DFT results

* ilmenite-type manganese metastannate (space group R-3, rhombohedral): WC (remark: not the ground state; doubtful) N(E) within ~0.2 eV of E_F 0.038 states/eV per atom, near-E_F spin polarization 86.89 %
* PtNi3Ge2Si2 (space group Pm, monoclinic), at 6 GPa: PBE N(E) within ~0.2 eV of E_F 0.313 states/eV per atom
* yttrium monochloride (YCl) (space group R-3m, rhombohedral): r2SCAN+D3(BJ) N(E) within ~0.2 eV of E_F 1.810 states/eV per atom, ⟨v_F⟩ 0.958 10⁵ m/s
* HfMoS3Te (space group P3m1, trigonal): r2SCAN+rVV10 N(E) within ~0.2 eV of E_F 0.452 states/eV per atom
* Hf2Ti2VN5 (space group I4/mmm, tetragonal), at 8 GPa: PW91 N(E) within ~0.2 eV of E_F 0.462 states/eV per atom
* IrNiSi2 (space group Pmm2, orthorhombic), -1% biaxial strain in the (001) plane: r2SCAN N(E) within ~0.2 eV of E_F 0.263 states/eV per atom, ⟨v_F⟩ 5.741 10⁵ m/s
* TiSe2, sheet, -0.5% biaxial strain in its plane: r2SCAN N(E) within ~0.2 eV of E_F 0.194 states/eV per atom, energy difference ΔE with respect to the unstrained lattice 0.854 meV atom⁻¹, mean normal membrane stress (tension positive) -0.457 N/m
* A15 Mo3Si (space group Pm-3n): PBEsol (remark: doubtful) N(E) within ~0.2 eV of E_F 0.409 states/eV per atom
* ZnPbF6 (space group P4/mmm, tetragonal): r2SCAN+rVV10 (remark: doubtful) N(E) within ~0.2 eV of E_F 0.287 states/eV per atom
* Sr2NiWS6 (space group Fm-3m, cubic): vdW-DF2 N(E) within ~0.2 eV of E_F 0.435 states/eV per atom
* copper metasilicate (CuSiO3) (space group Pmn21, orthorhombic), at 1 GPa: LDA N(E) within ~0.2 eV of E_F 0.333 states/eV per atom
* KLaNbRuO6 (space group F-43m, cubic), -1.5% uniaxial strain along [111]: PBEsol (remark: doubtful) N(E) within ~0.2 eV of E_F 0.393 states/eV per atom, near-E_F spin polarization -25.51 %, max. atomic spin moment m_s 0.451 Bohr magnetons
* TiNbSi2 (space group Pmm2, orthorhombic): PBE N(E) within ~0.2 eV of E_F 0.582 states/eV per atom
* bcc aluminum: vdW-DF-cx N(E) within ~0.2 eV of E_F 0.423 states/eV per atom, ⟨v_F⟩ 16.14 10⁵ m/s
* AuCuSnBi (space group P2/m), -0.8% uniaxial strain along [010]: PBE N(E) within ~0.2 eV of E_F 0.407 states/eV per atom, energy difference ΔE with respect to the unstrained lattice 0.301 meV atom⁻¹
* TaNb3N4 (space group R-3m), at 4.5 GPa: PBE N(E) within ~0.2 eV of E_F 0.433 states/eV per atom